Computed values

At the LDA on r2SCAN+rVV10 geometries level, a free-standing (110) film of 6 cation layers cut from rutile (P42/mnm) TiO2 (2×1 cell, bare, doped with 2 Dy for Ti and 1 O vacancy per 38 Å² cell, dopants in the middle layers) (remark: not checked against measurements) shows a solution energy (taking up bixbyite Dy2O3 and giving off rutile TiO2) of 0.772 eV per Dy and a magnitude of the change on doping in the vacuum-level step of 0.70 eV.
At the r2SCAN+rVV10 level, an unsupported 6-cation-layer ZrO2 (-111) slab cleaved from the monoclinic P21/c phase (bare, doped with 2 Dy for Zr and 1 O vacancy per 44 Å² cell, dopants in the second cation layer) (remark: not checked against measurements; includes a move of the O vacancy to the surface) shows a solution energy (taking up bixbyite Dy2O3 and giving off monoclinic ZrO2) of 0.130 eV per Dy and a change on doping in the vacuum-level step (face near the dopants minus far face) of -0.40 eV.